the H⁻ + As(NH<sub>2</sub>)⁺ ion-pair channel of gas-phase AsH(NH<sub>2</sub>) under electron impact was studied in ωB97M-V//ωB97X-D3(BJ) (remark: not checked against measurements), where its thermochemical threshold energy at 0 K equals 9.57 eV.
the gas-phase dissociative electron attachment e⁻ + ZrClBr2 → ZrBr2⁻ + Cl was studied in ωB97M-V//ωB97X-D3(BJ) (remark: not checked against measurements; a ground state's spin is unsure), where its thermochemical threshold energy at 0 K equals 3.60 eV.
Within ωB97M-V//ωB97X-D3(BJ), the gas-phase dissociative electron attachment e⁻ + Htriaz → (CH3)2CHNN⁻ (as loosely held pieces) + NHiPr (parent molecule: 1,3-diisopropyltriazene) (remark: not checked against measurements) is found to have a thermochemical threshold energy at 0 K of 1.33 eV.
dissociative electron ionisation of isolated SiO(OH) (products: SiO, OH⁺, 2 e⁻) was studied in ωB97M-V//ωB97X-D3(BJ) (remark: not checked against measurements), where its thermochemical threshold energy at 0 K equals 15.46 eV.
Within ωB97M-V//ωB97X-D3(BJ), the dissociative attachment of a free electron to GaHI<sub>2</sub> (gas phase, products GaHI⁻ and I) (remark: not checked against measurements) is found to have a thermochemical threshold energy at 0 K of 0.71 eV.
gas-phase Fe(CO)<sub>2</sub>⁺ production via e⁻ + Fe(CO)<sub>2</sub>(NO) → Fe(CO)<sub>2</sub>⁺ + NO + 2e⁻ was studied in ωB97M-V//ωB97X-D3(BJ) (remark: not checked against measurements; spin-contaminated), where its thermochemical threshold energy at 0 K equals 8.21 eV.
gas-phase Co(NO)⁺ production via e⁻ + Co(CO)(NO) → Co(NO)⁺ + CO + 2e⁻ was studied in B2GP-PLYP-D3(BJ)//ωB97X-D3(BJ) (remark: not checked against measurements), where its thermochemical threshold energy at 0 K equals 8.94 eV.
electron-impact ion-pair formation from gas-phase GeCl<sub>3</sub>(OCH<sub>2</sub>CF<sub>3</sub>) yielding GeCl<sub>3</sub>⁻ and rearranged OCH<sub>2</sub>CF<sub>3</sub>⁺ was studied in PBE0-D3(BJ)//ωB97X-D3(BJ) (remark: not checked against measurements), where its thermochemical threshold energy at 0 K equals 7.63 eV.
the gas-phase dissociative ionization e⁻ + SnH2(OMe) → SnH2 + OCH3⁺ (rearranged) + 2 e⁻ was studied in B2GP-PLYP-D3(BJ)//ωB97X-D3(BJ) (remark: not checked against measurements), where its thermochemical threshold energy at 0 K equals 9.36 eV.
Within ωB97M-V//ωB97X-D3(BJ), the process ZrS<sub>2</sub>(g) + e⁻ → ZrS(g) + S⁺(g) + 2e⁻ (remark: not checked against measurements; a ground state's spin is unsure; spin-contaminated) is found to have a thermochemical threshold energy at 0 K of 15.40 eV.
the gas-phase ion-pair formation e⁻ + AlMeBr → AlBr⁺ + CH3⁻ + e⁻ was studied in B2GP-PLYP-D3(BJ)//ωB97X-D3(BJ) (remark: not checked against measurements), where its thermochemical threshold energy at 0 K equals 10.44 eV.
Within PBE0-D3(BJ)//ωB97X-D3(BJ), the gas-phase dissociative ionization e⁻ + MoO(OMe) → MoO⁺ + OCH3 + 2 e⁻ (remark: not checked against measurements; a ground state's spin is unsure) is found to have a thermochemical threshold energy at 0 K of 11.96 eV.
the gas-phase ion-pair formation e⁻ + BMeBr → BBr⁻ + CH3⁺ + e⁻ was studied in r2SCAN-D4//ωB97X-D3(BJ) (remark: not checked against measurements), where its thermochemical threshold energy at 0 K equals 12.77 eV.
the electron-impact fragmentation of Re(OH)<sub>3</sub> gas into the positive ion Re(OH)<sub>2</sub>⁺ and the negative ion OH⁻ was studied in B2GP-PLYP-D3(BJ)//ωB97X-D3(BJ) (remark: not checked against measurements; includes a large, rough spin-orbit shift; a ground state's spin is unsure), where its thermochemical threshold energy at 0 K equals 9.87 eV.
the gas-phase DEA reaction SiH<sub>2</sub>(NiPr<sub>2</sub>) + e⁻ → SiH(NiPr<sub>2</sub>) + H⁻ was studied in ωB97M-V//ωB97X-D3(BJ) (remark: not checked against measurements), where its thermochemical threshold energy at 0 K equals 1.27 eV.
the process AlFCl2(g) + e⁻ → AlCl2(g) + F⁺(g) + 2e⁻ was studied in ωB97M-V//ωB97X-D3(BJ) (remark: not checked against measurements), where its thermochemical threshold energy at 0 K equals 24.05 eV.
the gas-phase dissociative ionization e⁻ + PtCl(CO) → PtCl⁺ + CO + 2 e⁻ was studied in r2SCAN-D4//ωB97X-D3(BJ) (remark: not checked against measurements), where its thermochemical threshold energy at 0 K equals 12.46 eV.
the gas-phase dissociative electron attachment e⁻ + GeMe3I → GeMe3⁻ + I was studied in r2SCAN-D4//ωB97X-D3(BJ) (remark: not checked against measurements), where its thermochemical threshold energy at 0 K equals 2.01 eV.
the gas-phase DEA reaction CH<sub>2</sub> + e⁻ → CH + H⁻ was studied in ωB97M-V//ωB97X-D3(BJ) (remark: not checked against measurements), where its thermochemical threshold energy at 0 K equals 3.53 eV.
the gas-phase ion-pair formation e⁻ + BeMe2 → BeMe⁺ + CH3⁻ + e⁻ was studied in PBE0-D3(BJ)//ωB97X-D3(BJ) (remark: not checked against measurements), where its thermochemical threshold energy at 0 K equals 11.86 eV.
the gas-phase ion-pair formation e⁻ + SeOCl → SeO⁺ + Cl⁻ + e⁻ was studied in r2SCAN-D4//ωB97X-D3(BJ) (remark: not checked against measurements), where its thermochemical threshold energy at 0 K equals 9.01 eV.
Within ωB97M-V//ωB97X-D3(BJ), the gas-phase DEA reaction BO(OH) + e⁻ → B(OH) + O⁻ (remark: not checked against measurements) is found to have a thermochemical threshold energy at 0 K of 6.16 eV.
the gas-phase dissociative ionization e⁻ + InMe(O2CH) → InMe + O2CH⁺ (rearranged) + 2 e⁻ was studied in B2GP-PLYP-D3(BJ)//ωB97X-D3(BJ) (remark: not checked against measurements), where its thermochemical threshold energy at 0 K equals 10.46 eV.
Within PBE0-D3(BJ)//ωB97X-D3(BJ), the gas-phase dissociative ionization e⁻ + Nb(vinyl)F4 → Nb(vinyl)F3 + F⁺ + 2 e⁻ (remark: not checked against measurements) is found to have a thermochemical threshold energy at 0 K of 22.60 eV.